According to r²SCAN, Y3Pt(100) (Pnma) (10.5 Å thick film) has an E_surf of 1.17 J/m^2.
At the r²SCAN level, the (10-10) surface of AuBi (P63/mmc) (15.9 Å film) shows an E_surf of 0.47 J/m^2.
At the GGA-PBEsol level, Cs2ThI6(111) (Fm-3m) (20.6 Å thick film) shows an E_surf of 0.04 J/m^2.
According to HSE, the (110) surface of BaCd2 (Imma) (4.4 Å film) (remark: doubtful: it includes the strain energy of another functional's geometry) has an E_surf of 0.52 J/m^2.
According to GGA-PBEsol, BaFeSi3(100) (I4mm) (12.7 Å thick film) (remark: doubtful) has an E_surf of 0.92 J/m^2.
According to PET-MAD-S 1.6 (machine-learned potential), InGaAlAs3(11-20) (P3m1) (4.1 Å thick film) has an E_surf of 0.54 J/m^2.
According to SevenNet-0 (machine-learned potential), the (010) surface of TbSeO3Cl (Pnma) (7.0 Å film) has an E_surf of 0.33 J/m^2.
At the r²SCAN level, MgPtAs(110) (F-43m) (10.7 Å thick film) shows an E_surf of 0.91 J/m^2.
According to PET-MAD-S 1.6 (machine-learned potential), BaSr2Ca4(11-20) (P3m1) (8.0 Å thick film) has an E_surf of 0.46 J/m^2.
At the r2SCAN+SOC level, Ba3SiCl2(100) (Immm) (11.7 Å thick film) (remark: doubtful: it includes the strain energy of another functional's geometry) shows an E_surf of 0.58 J/m^2.
At the GGA-PBEsol level, La8CuSn2(010) (P-1) (6.4 Å thick film) shows an E_surf of 0.90 J/m^2.
According to r²SCAN, Ba2ZnNAs(010) (P21/m) (8.3 Å thick film) has an E_surf of 0.76 J/m^2.
According to HSE03, the (001) surface of Ta3Au2 (I4/mmm) (15.2 Å film) (remark: doubtful: it includes the strain energy of another functional's geometry) has an E_surf of 1.79 J/m^2.
At the HSE level, ordered PbSe0.5Te0.5(001) (P4/nmm) (12.6 Å thick film) shows an E_surf of 0.13 J/m^2.
At the HSE level, the (001) surface of Sr3Zn3Ga (P-1) (14.6 Å film) (remark: doubtful: it includes the strain energy of another functional's geometry) shows an E_surf of 0.67 J/m^2.
At the r²SCAN level, ScTi2N2(100) (Immm) (9.3 Å thick film) shows an E_surf of 2.66 J/m^2.
According to GGA-PBEsol, ordered ZnS0.25Se0.75(11-20) (P3m1) (3.9 Å thick film) has an E_surf of 0.33 J/m^2.
According to PET-MAD-S 1.6 (machine-learned potential), SrZnSn2(010) (P21/m) (4.5 Å thick film) has an E_surf of 0.63 J/m^2.
At the SevenNet-0 (machine-learned potential) level, SrPbSe2(11-20) (R-3m) (4.4 Å thick film) shows an E_surf of 0.32 J/m^2.
According to GGA-PBEsol, PbCdSn2Te4(010) (C2/m) (11.1 Å thick film) has an E_surf of 0.36 J/m^2.
At the OFR2 level, Mg2GeSiN4(110) (Pmn21) (8.4 Å thick film) (remark: doubtful: it includes the strain energy of another functional's geometry) shows an E_surf of 1.72 J/m^2.
At the SOGGA level, TiNb(110) (P4/mmm) (12.1 Å thick film) shows an E_surf of 2.28 J/m^2.
According to MACE-MPA-0 (machine-learned potential), Ca4In2O(001) (I41/amd) (20.5 Å thick film) has an E_surf of 0.58 J/m^2.
At the GGA-PBEsol level, Cd5SSe3Te(11-20) (R3m) (4.3 Å thick film) shows an E_surf of 0.27 J/m^2.